Computed values

A neutral vacancy on the Ti sublattice in TiAsCl (#156) (under +1% of biaxial strain in the (0001) plane, 27-atom cell, from the pure elements) was studied in PBE+D3(BJ), where its defect formation energy equals 2.9 eV.
A neutral vacancy on the Mg sublattice (site 3 of 3) in Mg5ZnO6 (#12) (24-atom cell, from the pure elements) was studied in PBE, where its defect formation energy equals 7.9 eV.
Within PBEsol, a neutral Hg-on-Te antisite (site 2 of 2) in Hg3SeTe2 (#156) (24-atom cell, from the pure elements) is found to have a defect formation energy of 1.3 eV.
A neutral Pb vacancy in tetragonal PbTiO3 (P4mm) (under +2% of biaxial strain in the (001) plane, 40-atom cell, from the pure elements) was studied in PBE (remark: doubtful: it includes the strain energy of another functional's geometry), where its defect formation energy equals 4.2 eV.
Within PBEsol, neutral interstitial Li in pyrite-type MgO2 (24-atom cell, Mg-rich) (remark: doubtful: it includes the strain energy of another functional's geometry) is found to have a defect formation energy of 1.7 eV.
A neutral vacancy on the Sn sublattice in ZrSn3S8 (#166) (24-atom cell, from the pure elements) was studied in PBE, where its defect formation energy equals 2.1 eV.
A neutral vacancy on the Li sublattice in LiMg2Pt (#225) (32-atom cell, from the pure elements) was studied in PET-OMAD-S (machine-learned potential), where its defect formation energy equals 0.5 eV.
A neutral Se-on-W antisite (site 2 of 2) in W3MoSe8 (#187) (36-atom cell, from the pure elements) was studied in PBE (remark: doubtful: it includes the strain energy of another functional's geometry), where its defect formation energy equals 4.7 eV.
A neutral vacancy on the Si sublattice (next to 4 C) in Si4C3Ge (#115) (32-atom cell, from the pure elements) was studied in PET-OMat-S (machine-learned potential), where its defect formation energy equals 3.7 eV.
Within PBEsol, a neutral vacancy on the Sn sublattice (next to 3 Ge and 1 Si) in Sn3Ge5Si4 (#156) (36-atom cell, from the pure elements) (remark: doubtful: the cell isn't fully relaxed) is found to have a defect formation energy of 0.5 eV.
Within PBEsol, a neutral vacancy on the N sublattice (next to 1 Al and 3 Sc) in ScAlN2 (#156) (36-atom cell, from the pure elements) is found to have a defect formation energy of 4.2 eV.
Within PBE, a neutral Ru-on-Ir antisite (site 1 of 2) in WRuIr2O8 (#47) (24-atom cell, from the pure elements) is found to have a defect formation energy of -0.9 eV.
A neutral vacancy on the N sublattice in In2GaAlN4 (#121) (32-atom cell, from the pure elements) was studied in PBE, where its defect formation energy equals 2.3 eV.
A neutral Te-on-Se antisite in WMoSe2Te2 (#187) (24-atom cell, from the pure elements) was studied in PBEsol (remark: doubtful: it includes the strain energy of another functional's geometry), where its defect formation energy equals 0.5 eV.
A neutral Cu vacancy in Cu2O (Pn-3m) (24-atom cell, O-rich) was studied in MACE-MPA-0+D3(BJ) (machine-learned potential), where its defect formation energy equals -0.5 eV.
Within LDA, a neutral vacancy on the Te sublattice (site 1 of 4) in In2TeSe (#1) (32-atom cell, from the pure elements) (remark: doubtful: it includes the strain energy of another functional's geometry) is found to have a defect formation energy of 1.6 eV.
Within PBE, a neutral vacancy on the Te sublattice (next to 1 Pd and 2 Pt) in PtPdTe2Se2 (#6) (24-atom cell, from the pure elements) (remark: doubtful: it includes the strain energy of another functional's geometry) is found to have a defect formation energy of 1.3 eV.
Neutral interstitial H in CdI2-type FeI2 (24-atom cell, I-rich) was studied in r2SCAN+rVV10 (remark: doubtful: it includes the strain energy of another functional's geometry), where its defect formation energy equals 0.8 eV.
Within PBEsol, a neutral vacancy on the N sublattice (site 2 of 8) in SnGe3Si2N8 (#6) (28-atom cell, from the pure elements) is found to have a defect formation energy of 1.9 eV.
A neutral Se-on-W antisite (next to 3 S and 3 Se) in W2Mo2S3Se5 (P3m1) (36-atom cell, from the pure elements) was studied in PBE (remark: doubtful: it includes the strain energy of another functional's geometry), where its defect formation energy equals 5.6 eV.
Within PET-MAD-S 1.6 (machine-learned potential), neutral interstitial Sb in InGaAsSb (#160) (28-atom cell, from the pure elements) is found to have a defect formation energy of 2.3 eV.
Within PBE+D3(BJ), a neutral vacancy on the Cd sublattice (site 2 of 2) in Cd2HgSe3 (#156) (24-atom cell, from the pure elements) (remark: doubtful: it includes the strain energy of another functional's geometry) is found to have a defect formation energy of 3.0 eV.
Within PET-OMAD-S (machine-learned potential), a neutral H interstitial in B2 RuAl (Pm-3m) (32-atom cell, Al-rich) is found to have a defect formation energy of 0.2 eV.
Neutral interstitial Li in WO3 (#113) (32-atom cell, W-rich) was studied in r2SCAN (remark: doubtful: it includes the strain energy of another functional's geometry), where its defect formation energy equals -2.4 eV.